Task: estimate the PBEsol+DMFT result for PdCuGa2 (Fm-3m).
Answer: maximum dynamically screened moment of a d shell in the paramagnetic state 0.004 Bohr magnetons, max. d-shell μ_inst 0.716 Bohr magnetons and QP mass enhancement 1.005